First-principles data

DFT (r2SCAN) run on Na4Al3GaP4H4 [Cm] finished: ⟨dNN⟩ for Al = 1.662 Å, ⟨dNN⟩ for Ga = 1.638 Å
DFT (r2SCAN) run on Ga2ScAl3N4P2 [Cm] finished: ⟨dNN⟩ for Al = 1.902 Å, ⟨dNN⟩ for Sc = 2.071 Å
hybrid DFT (HSE06) run on Al2Ga3NP4 [C2] finished: ⟨dNN⟩ for Al = 1.916 Å, ⟨dNN⟩ for Ga = 2.131 Å
DFT (r2SCAN) run on AlIn3NPAs2 [Pmm2] finished: ⟨dNN⟩ for Al = 2.385 Å